First-principles data

At the DFT-r2SCAN level, TiPbAs2O8 (P-3, #147) (with the lattice vectors of BaTiAs2O8) shows an energy at which optical absorption first reaches 10 per micrometre of 3.567 eV, a reflectivity R(λ = 589 nm) of 13.92 %, a refractive index n (λ = 589 nm) of 2.191, a 589 nm extinction coefficient of 0.000, a refractive index n (λ = 193 nm) of 2.004 and a 193 nm extinction coefficient of 1.354.
At the DFT-PBEsol level, Bi2CuFeO6 (R3, #146) (remark: not the ground state) shows an energy at which optical absorption first reaches 10 per micrometre of 0.445 eV, a reflectivity R(λ = 589 nm) of 32.63 %, a refractive index n (λ = 589 nm) of 2.449, a 589 nm extinction coefficient of 1.627, a refractive index n (λ = 193 nm) of 1.901 and a 193 nm extinction coefficient of 1.984.
At the DFT-HSE06 level, CoCrH6 (R-3) shows an energy at which optical absorption first reaches 10 per micrometre of 1.664 eV, a reflectivity R(λ = 589 nm) of 36.38 %, a refractive index n (λ = 589 nm) of 3.754, a 589 nm extinction coefficient of 1.001, a refractive index n (λ = 193 nm) of 1.946 and a 193 nm extinction coefficient of 1.467.
At the DFT-r2SCAN level, Be2MgS3 (Cc, #9) shows an energy at which optical absorption first reaches 10 per micrometre of 5.415 eV, a reflectivity R(λ = 589 nm) of 15.04 %, a refractive index n (λ = 589 nm) of 2.267, a 589 nm extinction coefficient of 0.000, a refractive index n (λ = 193 nm) of 3.678 and a 193 nm extinction coefficient of 1.089.
At the DD-r²SCANH level, AlSCl (R3m) (-0.8% uniaxial strain along [11-20]) shows an energy at which optical absorption first reaches 10 per micrometre of 7.496 eV, a reflectivity R(λ = 589 nm) of 9.080 %, a refractive index n (λ = 589 nm) of 1.863, a 589 nm extinction coefficient of 0.000, a refractive index n (λ = 193 nm) of 2.265 and a 193 nm extinction coefficient of 0.002.
According to M11, K2HfBr5I (I4mm) has an energy at which optical absorption first reaches 10 per micrometre of 8.858 eV, a reflectivity R(λ = 589 nm) of 5.893 %, a refractive index n (λ = 589 nm) of 1.641, a 589 nm extinction coefficient of 0.000, a refractive index n (λ = 193 nm) of 1.786 and a 193 nm extinction coefficient of 0.000.
According to HSE06+D3, BAsH5Br (Cmc2_1, #36) has an energy at which optical absorption first reaches 10 per micrometre of 6.204 eV, a reflectivity R(λ = 589 nm) of 6.693 %, a refractive index n (λ = 589 nm) of 1.698, a 589 nm extinction coefficient of 0.000, a refractive index n (λ = 193 nm) of 2.268 and a 193 nm extinction coefficient of 0.340.
At the mBJ level, Be2Zn2STe3 (Pmm2) (at 2 GPa) shows an energy at which optical absorption first reaches 10 per micrometre of 3.665 eV, a reflectivity R(λ = 589 nm) of 21.32 %, a refractive index n (λ = 589 nm) of 2.716, a 589 nm extinction coefficient of 0.000, a refractive index n (λ = 193 nm) of 2.174 and a 193 nm extinction coefficient of 2.346.
At the B3PW91 level, CuLuBaTe3 (Cmcm, #63) shows an energy at which optical absorption first reaches 10 per micrometre of 3.395 eV, a reflectivity R(λ = 589 nm) of 24.54 %, a refractive index n (λ = 589 nm) of 2.963, a 589 nm extinction coefficient of 0.032, a refractive index n (λ = 193 nm) of 2.338 and a 193 nm extinction coefficient of 1.989.
According to DFT-HSE06, In3AsS3 (Cm, #8) has an energy at which optical absorption first reaches 10 per micrometre of 3.074 eV, a reflectivity R(λ = 589 nm) of 20.70 %, a refractive index n (λ = 589 nm) of 2.663, a 589 nm extinction coefficient of 0.131, a refractive index n (λ = 193 nm) of 2.352 and a 193 nm extinction coefficient of 1.754.
At the TASK level, Cs2CdAsH (P21/m) shows an energy at which optical absorption first reaches 10 per micrometre of 2.898 eV, a reflectivity R(λ = 589 nm) of 15.34 %, a refractive index n (λ = 589 nm) of 2.288, a 589 nm extinction coefficient of 0.000, a refractive index n (λ = 193 nm) of 1.419 and a 193 nm extinction coefficient of 1.026.
According to DFT-PBEsol, AlGa4P2As3 (Imm2, #44) ((010)-plane biaxial strain: +2.4%) has an energy at which optical absorption first reaches 10 per micrometre of 1.952 eV, a reflectivity R(λ = 589 nm) of 39.16 %, a refractive index n (λ = 589 nm) of 4.246, a 589 nm extinction coefficient of 0.628, a refractive index n (λ = 193 nm) of 1.086 and a 193 nm extinction coefficient of 2.582.
At the HSEsol level, KIF6 (R-3m, #166) shows an energy at which optical absorption first reaches 10 per micrometre of 5.001 eV, a reflectivity R(λ = 589 nm) of 5.721 %, a refractive index n (λ = 589 nm) of 1.629, a 589 nm extinction coefficient of 0.000, a refractive index n (λ = 193 nm) of 0.643 and a 193 nm extinction coefficient of 0.040.
According to MGGAC, GaAl2B2As5 (R3m) has an energy at which optical absorption first reaches 10 per micrometre of 3.183 eV, a reflectivity R(λ = 589 nm) of 26.61 %, a refractive index n (λ = 589 nm) of 3.131, a 589 nm extinction coefficient of 0.046, a refractive index n (λ = 193 nm) of 2.021 and a 193 nm extinction coefficient of 2.933.
At the HISS level, tetragonal InTe ([001] axis strained by +2.4%, remaining dimensions unchanged) shows an energy at which optical absorption first reaches 10 per micrometre of 2.003 eV, a reflectivity R(λ = 589 nm) of 38.04 %, a refractive index n (λ = 589 nm) of 4.148, a 589 nm extinction coefficient of 0.528, a refractive index n (λ = 193 nm) of 1.191 and a 193 nm extinction coefficient of 2.205.
According to r²SCAN-L, scheelite NbYO4 has an energy at which optical absorption first reaches 10 per micrometre of 4.343 eV, a reflectivity R(λ = 589 nm) of 15.85 %, a refractive index n (λ = 589 nm) of 2.323, a 589 nm extinction coefficient of 0.000, a refractive index n (λ = 193 nm) of 2.491 and a 193 nm extinction coefficient of 0.955.